Computed values

* Ca3ZnO4 [R-3c], (0001) surface: DFT (r2SCAN) ionization potential (IP) 3.93 eV
* ScInTe3 (010) [Cmc2_1]: DFT (r2SCAN) ionization potential (IP) 5.49 eV
* BaMnAsF (112) [P4/nmm]: DFT (r2SCAN) ionization potential (IP) 3.63 eV
* Na2SiO3 [Cmc21], (100) surface: DFT (r2SCAN) ionization potential (IP) 4.75 eV
* Ge19Sb4I4 (110) [P-43n]: DFT (r2SCAN) ionization potential (IP) 5.53 eV
* Ta3O7F (310) [Cmmm]: DFT (r2SCAN) ionization potential (IP) 6.97 eV
* NbSb3O7 (1-11) [P-1]: r2SCAN+rVV10 ionization potential (IP) 5.29 eV
* Ca2Ga2S5 (100) [Pbca]: DFT (r2SCAN) ionization potential (IP) 5.40 eV
* SmSbS [P4/nmm], (101) surface: DFT (r2SCAN) (remark: 4f levels left out) ionization potential (IP) 4.86 eV
* perovskite LuGaO3 [Pnma], (112) surface: DFT (r2SCAN) ionization potential (IP) 6.57 eV
* Ca2V2O7 (100) [P-1]: r2SCAN+rVV10 ionization potential (IP) 7.12 eV
* LiSnI3 (010) [Cmc2_1]: DFT (r2SCAN) ionization potential (IP) 6.13 eV
* Nd2GeBr2 [P-3m1], (0001) surface: r2SCAN+rVV10 (remark: 4f levels left out) ionization potential (IP) 4.89 eV
* Ca3IrO6 (01-12) [R-3]: DFT (r2SCAN) ionization potential (IP) 4.30 eV
* MgZnSe2 (010) [Pmn2_1]: DFT (r2SCAN) ionization potential (IP) 6.44 eV
* BaLaCuSe3 (101) [Pnma]: r2SCAN+rVV10 ionization potential (IP) 4.83 eV